Calculated properties

Formula, Symmetry, Case, Theory, Remark, Result
"isolated W atom on suspended defect-free single-layer h-BN, strained 6% biaxially in tension", -, -, r2SCAN+rVV10, this method missed its lab check, "maximum binding energy over all sites, relative to the free atom (positive = bound) 0.48 eV; energy of the transition state for crossing the sheet, with the free atom as zero 1.46 eV; energy of the W atom at its global minimum site, bulk W as reference 7.88 eV; transition-state energy of through-layer migration, bulk tungsten as reference 9.82 eV"
isolated Zr atom on substrate-free 1H-MoS2 single layer with a same-side S vacancy pair on nearest-neighbour sites of the upper face, -, -, r2SCAN+rVV10, this method missed its lab check, "maximum binding energy over all sites, relative to the free atom (positive = bound) 6.82 eV; energy of the transition state for crossing the sheet, with the free atom as zero -2.62 eV; energy of the Zr atom at its global minimum site, bulk Zr as reference -0.87 eV; transition-state energy of through-layer migration, bulk zirconium as reference 3.33 eV; energy at the global minimum site vs. adatom on the pristine sheet -3.86 eV; energy relative to an adatom on the pristine sheet at the transition state for passing through 0.33 eV"
single Bi atom on freestanding monolayer 1H-MoS2 with one Mo and three adjacent S atoms removed from the upper face, -, -, rev-vdW-DF2 on r2SCAN+rVV10 geometries, the same calculation in r2SCAN+rVV10 missed its lab check, "maximum binding energy over all sites, relative to the free atom (positive = bound) 2.65 eV; energy of the transition state for crossing the sheet, with the free atom as zero -1.07 eV; energy at the global minimum site vs. adatom on the pristine sheet -2.25 eV; energy relative to an adatom on the pristine sheet at the transition state for passing through -0.67 eV"
"free-standing monolayer 1H-MoS2 with a 21.8°, S-S-bonded 5-7 tilt boundary and one adsorbed Mo atom", -, -, r2SCAN+rVV10, this method missed its lab check, "maximum binding energy over all sites, relative to the free atom (positive = bound) 7.17 eV; energy of the Mo atom at its global minimum site, bulk Mo as reference -1.17 eV; energy at the global minimum site vs. adatom on the pristine sheet -5.99 eV"
one Ir atom on free-standing monolayer h-BN with a six-atom hole (one ring) whose 6 rim atoms each carry one H, -, -, RPBE on r2SCAN+rVV10 geometries, the same calculation in r2SCAN+rVV10 missed its lab check; a lower state that displaces an atom of the sheet isn't counted, "maximum binding energy over all sites, relative to the free atom (positive = bound) 0.64 eV; energy at the global minimum site vs. adatom on the pristine sheet -0.41 eV"
copper, "Fm-3m, cubic", "substitutional Cl-P pair (both on Cu sites), 108-site supercell, 3.09 Å apart, on lattice sites 2.53 Å apart, sharing no host neighbours", PBEsol on rescaled r2SCAN geometries, the same calculation in r2SCAN missed its lab check on indium's pairs in Cu and Ag, binding energy (positive for attraction) 0.162 eV
one Fe atom on free-standing pristine monolayer h-BN, -, -, r2SCAN+rVV10, this method missed its lab check, "maximum binding energy over all sites, relative to the free atom (positive = bound) 0.39 eV; energy of the transition state for crossing the sheet, with the free atom as zero 4.89 eV; energy of the Fe atom at its global minimum site, bulk Fe as reference 4.49 eV; transition-state energy of through-layer migration, bulk iron as reference 9.77 eV"
one Sn atom on free-standing monolayer h-BN with a single B vacancy whose 3 rim atoms are replaced by O, -, -, HSE06+rVV10 on r2SCAN+rVV10 geometries, the same calculation in r2SCAN+rVV10 missed its lab check, "maximum binding energy over all sites, relative to the free atom (positive = bound) 0.57 eV; energy of the transition state for crossing the sheet, with the free atom as zero 4.38 eV; energy at the global minimum site vs. adatom on the pristine sheet -0.03 eV; energy relative to an adatom on the pristine sheet at the transition state for passing through 4.91 eV"